First-principles data

| crystal | space group | system | method | remark | electron effective mass m* [m₀] |
|---|---|---|---|---|---|
| Mg2GaAl2InO8 | Cm | - | DFT-PBEsol | - | 0.29 |
| Cs$_{2}$Rb$_{2}$ZnBi$_{2}$ | #166 | - | DFT-PBEsol | - | 0.22 |
| LiCdInSe$_{3}$ | #8 | - | vdW-DF-C09 | - | 0.14 |
| In$_{2}$GaAlS$_{6}$ | #15 | - | DFT-r2SCAN | - | 0.36 |
| Mg$_{3}$ZnCd$_{2}$S$_{4}$Se$_{2}$ | #1 | - | DFT-r2SCAN | - | 0.22 |
| LiCrSe$_{2}$ | #166 | - | DFT-HSE06 | - | 0.73 |
| Ga$_{2}$AlAsTe$_{3}$ | #8 | - | DFT-r2SCAN | - | 0.13 |
| Sc$_{5}$AgSe$_{6}$S$_{2}$ | #160 | - | DFT-r2SCAN | - | 0.65 |
| Sb$_{2}$S$_{2}$Te | #160 | 2D slab, 2-layer | PBEsol+D3(BJ)-ATM | - | 0.13 |
| MoTlOI$_{4}$ | #5 | 2D slab, 1-layer-thick film | rVV10 | not the ground state | 0.40 |
| Fr3HF2 | P-3m1 | - | DFT-HSE06 | - | 0.38 |
| Ba$_{2}$Ca$_{7}$Se$_{3}$Te$_{6}$ | #8 | - | DFT-PBEsol | doubtful | 0.35 |